Computed values

PBEsol ΔSCF on r2SCAN geometries predicts that C on O's site next to Si on Hf's site in monoclinic HfO2 (space group P21/c) (charge +2, on the O site with 3 Hf at 2.04 to 2.14 Å, atom: Hf with 6 O at 2.04 to 2.27 Å and 1 C at 2.41 Å, 2.2 Å from the defect) (remark: such values missed their lab check, which had only other elements; the frozen core may make Hf's shifts 10 to 20% too large) has a core-level Hf 4f binding-energy shift (relative to the perfect crystal) of 0.08 eV.

r2SCAN ΔSCF predicts that Y on Hf's site in HfZrO4 (space group Pc) (polar orthorhombic phase, Hf and Zr in alternate (001) planes, charge -1, atom: Hf with 7 O at 2.00 to 2.27 Å, 3.8 Å from the defect) (remark: such values missed their lab check, which had only other elements; the frozen core may make Hf's shifts 10 to 20% too large) has a core-level Hf 4f binding-energy shift (relative to the perfect crystal) of -0.21 eV, an initial-state part of the Hf 4f shift (relative to the perfect crystal) of -0.21 eV and a final-state (screening) part of the Hf 4f shift (relative to the perfect crystal) of 0.00 eV.

HSE06 ΔSCF on HSE06+D3(BJ) geometries gives a Hf atom (bonded to 7 O at 1.98 to 2.34 Å; 2.0 Å from the defect's centre; 2.9 Å into the amorphous HfO2 from the interface) at an O dangling bond (backed by two Hf) (charge -1; 1.6 Å into the amorphous HfO2 from the interface) in a stack of amorphous HfO₂ on single-layer WSe₂ (remark: atoms' shifts narrowly missed their lab check; one small model of the interface; the frozen core made Hf's shifts 21% too large in test molecules) a core-level Hf 4f binding-energy shift (relative to the same atom without the defect) of -0.62 eV.

PBEsol ΔSCF on HSE06 geometries gives a Hf atom (bonded to 6 O at 1.92 to 2.28 Å; 2.9 Å from the defect's centre; 0.4 Å into the amorphous HfO2 from the interface) at interstitial H (charge +1; 2.1 Å into the amorphous SiO2 from the interface) in a stack of non-crystalline HfO₂ layer over a non-crystalline SiO₂ underlayer (remark: atoms' shifts narrowly missed their lab check; one small model of the interface; the frozen core made Hf's shifts 21% too large in test molecules) a core-level Hf 4f binding-energy shift (relative to the same atom without the defect) of 0.64 eV, an initial-state part of the Hf 4f shift (relative to the same atom without the defect) of 0.65 eV and a final-state (screening) part of the Hf 4f shift (relative to the same atom without the defect) of -0.01 eV.

PBEsol ΔSCF on r2SCAN geometries gives a Hf atom (bonded to 6 O at 2.07 to 2.48 Å and 1 C at 2.12 Å; bonded to the added C; 2.8 Å into the orthorhombic Hf0.5Zr0.5O2 from the electrode's outer plane that the polarization points towards) at C on O's site (1.4 Å outside the electrode's outer plane that the polarization points towards) in a stack of orthorhombic Hf0.5Zr0.5O2 between TiN(111) electrodes with 5.6 more O per nm² (remark: atoms' shifts narrowly missed their lab check; one small model of the interface; the oxide has a head-to-head domain wall; without the defect, a final state screened by an electron from the metal, up to 1 eV under the poorly screened one; a final state screened by an electron from the metal, up to 1 eV under the poorly screened one; the frozen core made Hf's shifts 21% too large in test molecules) a core-level Hf 4f binding-energy shift (relative to the same atom without the defect) of -0.72 eV, an initial-state part of the Hf 4f shift (relative to the same atom without the defect) of -0.76 eV and a final-state (screening) part of the Hf 4f shift (relative to the same atom without the defect) of 0.04 eV.

r2SCAN ΔSCF predicts that a Hf atom (bonded to 7 O at 2.06 to 2.34 Å and 1 N at 2.75 Å; bonded to the added N; 3.4 Å into the amorphous HfO2 from the electrode's outer plane) at N on O's site (2.1 Å into the amorphous HfO2 from the electrode's outer plane) in a stack of TiN(001)/a-HfO₂/TiN(001) stack with 5.2 extra O atoms per nm² (remark: atoms' shifts narrowly missed their lab check; one small model of the interface; the stack has a lower, rebuilt form; the frozen core made Hf's shifts 21% too large in test molecules) has a core-level Hf 4f binding-energy shift (relative to the same atom without the defect) of -0.06 eV.

LAK ΔSCF on r2SCAN geometries predicts that a Hf atom (bonded to 5 O at 1.96 to 2.69 Å and 1 Pt at 2.62 Å; 2.5 Å into the monoclinic HfO2(010) from the electrode's outer plane) in a stack of monoclinic HfO2(010) between Pt(111) electrodes (remark: atoms' shifts narrowly missed their lab check; one small model of the interface; the shift's zero is unsure by a few tenths of an eV; the frozen core made Hf's shifts 21% too large in test molecules) has a core-level Hf 4f binding-energy shift (relative to the mean line 3 to 5.5 Å from the metal in the monoclinic HfO2(010)) of -0.79 eV.

HSE06 ΔSCF on r2SCAN geometries predicts that a pair made of a hafnium dopant on an indium site and an oxygen self-interstitial in bixbyite In₂O₃ (space group #206) (charge +1, on the In site with 6 O at 2.13 to 2.23 Å, atom: Hf with 7 O at 2.08 to 2.19 Å, part of the defect) (remark: such values missed their lab check, which had only other elements; the frozen core may make Hf's shifts 10 to 20% too large) has a core-level Hf 4f binding-energy shift (relative to Hf on In's site at charge +1) of -0.16 eV.

HSE06 ΔSCF predicts that a Hf atom (bonded to 7 O at 2.04 to 2.29 Å; 2.5 Å from the defect's centre; 1.4 Å into the orthorhombic Hf0.5Zr0.5O2 from the interface) at an O vacancy (charge +2; 0.7 Å into the amorphous SiO2 from the interface) in a stack of Hf₀.₅Zr₀.₅O₂ (orthorhombic, (100) orientation) on SiO₂ (amorphous) (remark: atoms' shifts narrowly missed their lab check; one small model of the interface; the alloy is an ordered stand-in; atoms move off their sites; the frozen core made Hf's shifts 21% too large in test molecules) has a core-level Hf 4f binding-energy shift (relative to the same atom without the defect) of 0.32 eV.

r2SCAN ΔSCF on HSE06 geometries predicts that a Hf atom (bonded to 6 O at 2.04 to 2.24 Å; 2.3 Å from the defect's centre; 3.7 Å into the amorphous HfO2 from the interface) at an O vacancy (charge +1; spin moment 1 μB; 4.1 Å into the amorphous HfO2 from the interface) in a stack of non-crystalline HfO₂ layer over a non-crystalline Al₂O₃ underlayer (remark: atoms' shifts narrowly missed their lab check; one small model of the interface; the mean of any spin-split line; includes a wider rearrangement of the stack; includes a move of the unpaired electrons, which photoemission may not show; the frozen core made Hf's shifts 21% too large in test molecules) has a core-level Hf 4f binding-energy shift (relative to the same atom without the defect) of -0.58 eV.

HSE06 ΔSCF gives a Hf atom (bonded to 7 O at 2.04 to 2.23 Å; 3.4 Å into the amorphous HfO2 from the interface at the N face (000-1) of GaN) in a stack of HfO₂/GaN(0001) interface (remark: atoms' shifts narrowly missed their lab check; one small model of the interface; the frozen core made Hf's shifts 21% too large in test molecules) a core-level Hf 4f binding-energy shift (relative to the mean line inside the amorphous HfO2) of -0.42 eV.

HSE06 ΔSCF predicts that a Hf atom (bonded to 6 O at 1.99 to 2.25 Å; 2.4 Å from the defect's centre; 0.5 Å into the amorphous HfO2 from the interface) at an O vacancy (charge 0; 1.6 Å into the amorphous In3GaZn2O8 from the interface) in a stack of non-crystalline HfO₂ layer over a non-crystalline In₃GaZn₂O₈ underlayer (remark: atoms' shifts narrowly missed their lab check; one small model of the interface; the frozen core made Hf's shifts 21% too large in test molecules) has a core-level Hf 4f binding-energy shift (relative to the same atom without the defect) of -0.27 eV.